interstitial C at the asymmetric Σ51 (1 -4 0)/(-10 -2 7) GB (48.9°) in bcc Mo, site ranked 90 of 123 from the most stable by a learned potential, 0.81 solute atoms per nm²; LAK + Landauer transport (remark: the same calculation in r2SCAN missed its lab check on pure metals' clean boundaries); solute contribution to the specific grain boundary resistance 0.016 fΩ m²; area-specific resistance 1.08 fΩ m²; mean electron reflection probability for incidence from the (1 -4 0) grain 56.9 %; mean electron reflection probability for incidence from the (-10 -2 7) grain 54.8 %; ballistic Landauer conductance per unit area 0.5159 ×10¹⁵ S/m²
interstitial N at the asymmetric 70° grain boundary (10 -6 -4 1)/(8 -6 -2 -9) in hcp Ru, site ranked 92 of 130 from the most stable by a learned potential, 0.99 solute atoms per nm²; PBEsol + Landauer transport (remark: the same calculation in r2SCAN missed its lab check on pure metals' clean boundaries); solute contribution to the specific grain boundary resistance 0.088 fΩ m²; area-specific resistance 0.851 fΩ m²; mean electron reflection probability for incidence from the (10 -6 -4 1) grain 54.4 %; mean electron reflection probability for incidence from the (8 -6 -2 -9) grain 60.0 %; ballistic Landauer conductance per unit area 0.6722 ×10¹⁵ S/m²